rev-vdW-DF2 gives breakdown of SiH2OH already adsorbed on molybdenum (110) into SiH2* and OH* (remark: not checked against measurements) a reaction energy (each species adsorbed separately) of -0.35 eV.
RPBE//rev-vdW-DF2 gives the reaction (Cp)* + O* → cyclo[CCHCHCHCH]* + OH* on Ir(211) (remark: not checked against measurements) a reaction energy (each species adsorbed separately) of 0.79 eV.
PBE0-D3(BJ) on r2SCAN+rVV10 geometries predicts that the reaction Si-Si + H2O → Si-OH + H-Si of one molecule with one Si-Si bond in a-SiC:H with 42 at.% H (modeled as Si40C44H60) (at one 2.49 Å bond picked for a low product, with the attacked Si bonded to 1 H, 2 C and 1 Si, and the leaving Si to 3 C and 1 Si at angles of 98°, 107° and 135° to the bond) (remark: the same calculation in r2SCAN+rVV10 missed its lab check on reaction energies; the glass is a bond-switching model) has a reaction energy (from the free gas and the empty glass, negative if favourable) of -1.42 eV.
r2SCAN+rVV10//rev-vdW-DF2 gives the reaction Pt(acac)2* → Pt(acac)* + acac* on Pt(111) (acac: acetylacetonate) (remark: this method puts whole depositions too far uphill) a reaction energy (each species adsorbed separately) of 0.54 eV.